DFT results

crystal  symmetry  system  measured  functional  remark  result
WAgPtNi  I-4m2  in the unit cell of WRhPtNi  -  optB86b-vdW  -  DOS near EF (about ±0.2 eV) 0.870 states/eV per atom; mean carrier speed at the Fermi energy 2.537 10⁵ m/s; maximum local spin moment 0.000 μB
Ru2Al3  I4/mmm  -1% [100] uniaxial strain  -  PBEsol  -  DOS near EF (about ±0.2 eV) 0.287 states/eV per atom; energy relative to the unstrained structure 1.179 meV atom⁻¹; axial stress under uniaxial loading (tensile positive) -2.737 GPa
FeNi2Te4  C2/m  biaxially strained by +3% in the (001) plane  -  PBEsol  -  calculated band-gap energy 0.00 eV
B19 AuCd  -  -  AuCd (phase not stated): formation enthalpy = -9.28 kcal/mol (298.15 K)  RPA@r2SCAN  doubtful: it includes the strain energy of another functional's geometry  E_form -0.22 eV atom⁻¹